Simulation summary

BaLaMgRuO6 (space group Pc); r²SCAN; heat of formation: -2.7 eV atom⁻¹